First-principles data

Formula  Space group  System  Functional  Remark  Result  experiment
Na2BaS2  P-3m1  (11-20)-oriented surface, 11.4 Å film  HSE06@PBE  -  theoretical lowest direct bandgap 3.357 eV  -
Zn3Si2GeN6  P31m  -  mBJ  -  theoretical maximum bandgap in the neighbourhood of the Fermi energy 0.763 eV; theoretical highest occupied to lowest unoccupied eigenvalue gap 0.763 eV  -
hcp aluminium  -  (11-20)-oriented surface, 8.5 Å film  GGA-PBEsol  -  work function φ 4.08 eV  Al (Fm-3m): work function 4.2 eV (approximate)
alpha-dilithium oxide  -  (1 1 1)-oriented surface, 15.9 Å film  GGA-PBEsol  -  ionization energy 3.97 eV  -
β-MoSi2  P6222  V substituting for Mo, 16.7% V  r2SCAN meta-GGA  -  cell parameter a 4.589 angstrom; c lattice constant 6.512 angstrom; avg. dopant–NN distance (10 neighbors) 2.591 angstrom; relative change in mean atomic volume -0.921 %  -
Ga3AlAs2Bi2  P3m1  neutral Al-on-Ga antisite (site 2 of 3), 32-atom cell  DFT-LDA  -  theoretical highest occupied to lowest unoccupied eigenvalue gap 0.000 eV  -
CuCoSi2  Pmn21  (0 1 0)-oriented surface, 15.6 Å film  DFT-LDA  doubtful: it includes the strain energy of another functional's geometry  surface energy γ 2.30 J m⁻²  -
GeSi2N4  Cc  Cu(i)^{0} center, 28-atom cell  GGA-PBE  -  max. displacement of host atoms 0.543 angstrom  -